Simulation summary

| formula | space group | case | method | result |
|---|---|---|---|---|
| Si7C | Pmm2 | -2.4% uniaxial deformation along [100], cell otherwise fixed | r²SCAN | energy relative to the unstrained cell 6.028 meV/atom; uniaxial stress, positive in tension -4.757 GPa |
| Al5PAs2Sb2 | Imm2 | - | PBEsol | bulk modulus 66 GPa |